compound  case  theory  remark  result
O vacancy near the a-Al$_{2}$O$_{3}$/monolayer-WSe$_{2}$ interface  2.1 Å into the amorphous Al2O3 from interface 1, at a site bonded to 3 Al  TASK  one site in one model; one charge is only metastable; not converged with the cell's size; a lower structure may be missing; the same calculation in HSE06 missed its lab check  transition level above valence band of monolayer WSe2 (+2/+1) 2.00 eV; transition level above valence band of monolayer WSe2 (+2/0) 1.53 eV
an O dangling bond (backed by one Hf) near the interface of amorphous HfO2 on monolayer WSe2  1.3 Å into the amorphous HfO2 from interface 1  TASK  one site in one model; one charge is only metastable; includes a wider rearrangement of the stack; the same calculation in HSE06 missed its lab check  transition level above valence band of monolayer WSe2 (+1/-1) -0.11 eV